{"compound": "ScAl3", "space_group": "R-3m", "method": "PET-OMAD-S (machine-learned potential)", "bulk modulus B [GPa]": 83, "measured": "ScAl3 (L1_2, Pm-3m): bulk modulus = 99 GPa (298 K)"}
{"compound": "tetragonal Ag1 Al4 Ni2 Ru1", "space_group": "P4/mmm", "method": "GGA-PBEsol", "bulk modulus B [GPa]": 165}
{"compound": "HfZr2NbN4", "space_group": "Pmmm", "method": "SevenNet-l3i5 (machine-learned potential)", "bulk modulus B [GPa]": 258}
{"compound": "tetragonal In1 Na1 O4 Sn1", "space_group": "I-4", "method": "GGA-PBEsol", "bulk modulus B [GPa]": 37}
{"compound": "CaMg3H4P4", "space_group": "P2", "method": "r2SCAN meta-GGA", "remark": "doubtful: it relaxed to a cell whose proportions differ from the given one's by over 8%", "bulk modulus B [GPa]": 29}
{"compound": "orthorhombic Mo1 N4 Nb2 Ti1", "space_group": "Pmm2", "method": "GGA-PBEsol", "bulk modulus B [GPa]": 339}
{"compound": "tetragonal Mo1 Ni1 Ta2", "space_group": "P4/mmm", "method": "PET-OMat-S (machine-learned potential)", "bulk modulus B [GPa]": 207}
{"compound": "chalcopyrite LiInS2", "space_group": "I-42d", "method": "PET-OMAD-S (machine-learned potential)", "bulk modulus B [GPa]": 38}
{"compound": "orthorhombic Al1 Co1 Ir1 Ta1", "space_group": "Pmmm", "method": "MACE-MPA-0 (machine-learned potential)", "remark": "doubtful: the cell is unstable against strain in DFT", "bulk modulus B [GPa]": 251}
{"compound": "trigonal Cd1 O6 Se1 Sn1", "space_group": "P312", "method": "LDA+U", "bulk modulus B [GPa]": 140}
{"compound": "cubic Hf1 Nb3", "space_group": "Fm-3m", "method": "GGA-PBEsol", "bulk modulus B [GPa]": 159}
{"compound": "LaCoCd5", "space_group": "P4/mmm", "method": "PET-OMat-S (machine-learned potential)", "bulk modulus B [GPa]": 52}
{"compound": "triclinic Al2 Au2 S2 Se1 Te1", "space_group": "P1", "method": "GGA-PBEsol", "bulk modulus B [GPa]": 26}
{"compound": "Ba2N2F", "space_group": "C2/c", "method": "PET-MAD-S 1.6 (machine-learned potential)", "bulk modulus B [GPa]": 28}
{"compound": "trigonal Ag2 Pb1 Se2", "space_group": "P-3m1", "method": "PET-OMAD-S (machine-learned potential)", "bulk modulus B [GPa]": 58}
{"compound": "BaLa3Al8", "space_group": "P3m1", "method": "GGA-PBEsol", "bulk modulus B [GPa]": 64}
{"compound": "Na2TiWN4", "space_group": "I-4", "method": "MACE-MPA-0 (machine-learned potential)", "bulk modulus B [GPa]": 53}
{"compound": "orthorhombic As4 B1 Ga1 In2", "space_group": "Pmm2", "method": "PET-OMAD-S (machine-learned potential)", "bulk modulus B [GPa]": 67}
{"compound": "trigonal Ge1 Pb1 Si4", "space_group": "P3m1", "method": "PET-OMAD-S (machine-learned potential)", "bulk modulus B [GPa]": 66}
{"compound": "IrAlO4", "space_group": "I41md", "method": "HSE06 hybrid DFT", "bulk modulus B [GPa]": 266}
{"compound": "rhombohedral Al3 As3 Ga2 P2", "space_group": "R3m", "method": "GFN1-xTB (tight binding)", "bulk modulus B [GPa]": 65}
{"compound": "BaSr3C8", "space_group": "C2", "method": "PET-OMat-S (machine-learned potential)", "bulk modulus B [GPa]": 44}
{"compound": "orthorhombic As4 Ca2 Cs1 Rb3 Sr2", "space_group": "Fmm2", "method": "SevenNet-l3i5 (machine-learned potential)", "bulk modulus B [GPa]": 16}
{"compound": "hexagonal Ga6 Sc1 Zr2", "space_group": "P6/mmm", "method": "GGA-PBEsol", "bulk modulus B [GPa]": 106}